Computed values

Calculations on an O atom (neighbours Zn at 1.93 Å (which has 5 O), Ga at 1.94 Å (3 O), Zn at 2.10 Å (4 O), Zn at 2.10 Å (4 O); 3.27 Å from the defect) at an O vacancy (charge 0; the missing O was bonded to 2 Ga and 2 Zn; nearest metals Zn at 1.5 Å, Ga at 1.5 Å, Zn at 2.3 Å, Ga at 2.3 Å and Ga at 3.5 Å) in amorphous oxide with a metal composition of In:Ga:Zn = 1:3:2 with r2SCAN meta-GGA (remark: not checked against measurements; a learned potential made the glass; with the core hole its sign may differ) yield an initial-state chemical shift of the O 1s binding energy from its mean in the defect-free film of -0.09 eV and a ΔE<sub>B</sub>(O 1s, initial state) with respect to the same site in the defect-free cell of -0.39 eV. Calculations on an O atom (bonded to 3 Ga; 2.55 Å from the defect) at an O vacancy holding one H (charge -1; as H on metal; the missing O was bonded to 3 Ga; nearest metals Ga at 1.5 Å, Ga at 1.8 Å, Ga at 2.2 Å, Ga at 3.3 Å and Ga at 3.4 Å) in amorphous Ga<sub>2</sub>O<sub>3</sub> with r2SCAN meta-GGA (remark: not checked against measurements; a learned potential made the glass; metals trap two of the electrons; without the cell's charged background, about 0.2 eV higher per unit of positive charge; with the core hole its sign may differ) yield an initial-state chemical shift of the O 1s binding energy from its mean in the defect-free film of -0.37 eV and a ΔE<sub>B</sub>(O 1s, initial state) with respect to the same site in the defect-free cell of -0.15 eV. Calculations on an O atom (bonded to 3 In and 1 Zn; 3.07 Å from the defect) at an O vacancy holding one H (charge -1; as H on metal; the missing O was bonded to 1 In, 1 Ga and 2 Zn; nearest metals Zn at 1.6 Å, Ga at 1.7 Å, Zn at 2.0 Å, In at 2.6 Å and Zn at 3.2 Å) in amorphous oxide with a metal composition of In:Ga:Zn = 4:2:3 with r2SCAN meta-GGA (remark: not checked against measurements; a learned potential made the glass; it may ionize in a larger cell; metals trap two of the electrons, and in HSE06 such forms are almost never as stable as charge +1; without the cell's charged background, about 0.2 eV higher per unit of positive charge; with the core hole its sign may differ) yield an initial-state chemical shift of the O 1s binding energy from its mean in the defect-free film of -0.49 eV and a ΔE<sub>B</sub>(O 1s, initial state) with respect to the same site in the defect-free cell of -0.14 eV. Calculations on an O atom (bonded to 4 In; 3.43 Å from the defect) at interstitial H (charge +1; as a hydroxyl; nearest metals In at 2.5 Å, In at 2.6 Å, In at 2.6 Å, In at 3.0 Å and In at 3.4 Å) in amorphous In<sub>2</sub>O<sub>3</sub> with r2SCAN meta-GGA (remark: not checked against measurements; a learned potential made the glass; without the cell's charged background, about 0.2 eV higher per unit of positive charge; with the core hole its sign may differ) yield an initial-state chemical shift of the O 1s binding energy from its mean in the defect-free film of 0.95 eV and a ΔE<sub>B</sub>(O 1s, initial state) with respect to the same site in the defect-free cell of 0.13 eV. With r2SCAN meta-GGA, we obtain for an O atom (bonded to 4 In; 2.73 Å from the defect) at an O vacancy holding two H (charge 0; as two H on metals; the missing O was bonded to 3 In; nearest metals In at 1.9 Å, In at 2.1 Å, In at 2.3 Å, In at 3.1 Å and Ga at 3.4 Å) in amorphous In-Ga-Zn oxide (In:Ga:Zn = 2:1:1) (remark: not checked against measurements; a learned potential made the glass; with the core hole its sign may differ) an initial-state chemical shift of the O 1s binding energy from its mean in the defect-free film of -0.13 eV and a ΔE<sub>B</sub>(O 1s, initial state) with respect to the same site in the defect-free cell of 0.11 eV. With r2SCAN meta-GGA, we obtain for an O atom (bonded to 2 Ga and 1 Zn; 3.08 Å from the defect) at an O vacancy (charge 0; the missing O was bonded to 3 Ga; nearest metals Ga at 1.5 Å, Ga at 1.9 Å, Ga at 2.2 Å, Ga at 3.1 Å and Zn at 3.4 Å) in amorphous Ga-Zn oxide (Ga:Zn = 2:1) (remark: not checked against measurements; a learned potential made the glass; includes a lasting rearrangement of the glass; with the core hole its sign may differ) an initial-state chemical shift of the O 1s binding energy from its mean in the defect-free film of -0.36 eV and a ΔE<sub>B</sub>(O 1s, initial state) with respect to the same site in the defect-free cell of -0.41 eV. Calculations on an O atom (bonded to 3 Ga; 3.47 Å from the defect) at interstitial H (charge -1; as H on metal; nearest metals In at 1.8 Å, In at 2.0 Å, Ga at 2.8 Å, Ga at 2.8 Å and In at 3.2 Å) in amorphous In-Ga oxide (In:Ga = 1:5) with r2SCAN meta-GGA (remark: not checked against measurements; a learned potential made the glass; usually not the lowest form at this charge; includes a lasting rearrangement of the glass; without the cell's charged background, about 0.2 eV higher per unit of positive charge; with the core hole its sign may differ) yield an initial-state chemical shift of the O 1s binding energy from its mean in the defect-free film of 0.57 eV and a ΔE<sub>B</sub>(O 1s, initial state) with respect to the same site in the defect-free cell of 0.16 eV. With r2SCAN meta-GGA, we obtain for an O atom (bonded to 3 Ga; 2.97 Å from the defect) at an O vacancy (charge 0; the missing O was bonded to 2 In and 2 Ga; nearest metals Ga at 1.6 Å, In at 2.0 Å, In at 2.2 Å, Ga at 2.2 Å and Zn at 3.5 Å) in amorphous oxide with a metal composition of In:Ga:Zn = 2:3:1 (remark: not checked against measurements; a learned potential made the glass; with the core hole its sign may differ) an initial-state chemical shift of the O 1s binding energy from its mean in the defect-free film of -0.80 eV and a ΔE<sub>B</sub>(O 1s, initial state) with respect to the same site in the defect-free cell of 0.11 eV. Calculations on an O atom (bonded to 2 In and 2 Ga; 3.22 Å from the defect) at an O vacancy (charge +2; the missing O was bonded to 2 In and 2 Ga; nearest metals Ga at 2.2 Å, Ga at 2.3 Å, In at 2.3 Å, In at 2.4 Å and Ga at 3.6 Å) in amorphous oxide of In and Ga in the atomic ratio 3:1 with r2SCAN meta-GGA (remark: not checked against measurements; a learned potential made the glass; without the cell's charged background, about 0.2 eV higher per unit of positive charge; with the core hole its sign may differ) yield an initial-state chemical shift of the O 1s binding energy from its mean in the defect-free film of 0.19 eV and a ΔE<sub>B</sub>(O 1s, initial state) with respect to the same site in the defect-free cell of 0.18 eV. Calculations on an O atom (bonded to 2 In and 1 Ga; 3.26 Å from the defect) at interstitial H (charge -1; as a hydroxyl; nearest metals Ga at 2.4 Å, Zn at 2.4 Å, Ga at 2.5 Å, Ga at 2.5 Å and In at 2.8 Å) in amorphous oxide with a metal composition of In:Ga:Zn = 1:4:1 with r2SCAN meta-GGA (remark: not checked against measurements; a learned potential made the glass; metals trap two of the electrons, and in HSE06 such forms are almost never as stable as charge +1; without the cell's charged background, about 0.2 eV higher per unit of positive charge; with the core hole its sign may differ) yield an initial-state chemical shift of the O 1s binding energy from its mean in the defect-free film of -0.48 eV and a ΔE<sub>B</sub>(O 1s, initial state) with respect to the same site in the defect-free cell of -0.39 eV. Calculations on an O atom (bonded to 4 In; 2.75 Å from the defect) at interstitial H (charge -1; as a hydroxyl; nearest metals Zn at 2.5 Å, In at 2.5 Å, In at 2.7 Å, In at 2.8 Å and In at 3.0 Å) in amorphous oxide with a metal composition of In:Ga:Zn = 4:1:1 with r2SCAN meta-GGA (remark: not checked against measurements; a learned potential made the glass; metals trap two of the electrons, and in HSE06 such forms are almost never as stable as charge +1; includes a lasting rearrangement of the glass; without the cell's charged background, about 0.2 eV higher per unit of positive charge; with the core hole its sign may differ) yield an initial-state chemical shift of the O 1s binding energy from its mean in the defect-free film of 0.05 eV and a ΔE<sub>B</sub>(O 1s, initial state) with respect to the same site in the defect-free cell of -0.30 eV. With r2SCAN meta-GGA, we obtain for an O atom (bonded to 3 In and 1 Zn; 1.92 Å from the defect) at interstitial H (charge +1; as a hydroxyl; nearest metals Zn at 2.3 Å, In at 2.5 Å, In at 2.5 Å, In at 2.7 Å and In at 2.8 Å) in amorphous In-Zn oxide (In:Zn = 1:3) (remark: not checked against measurements; a learned potential made the glass; without the cell's charged background, about 0.2 eV higher per unit of positive charge; with the core hole its sign may differ) an initial-state chemical shift of the O 1s binding energy from its mean in the defect-free film of 0.21 eV and a ΔE<sub>B</sub>(O 1s, initial state) with respect to the same site in the defect-free cell of 0.28 eV.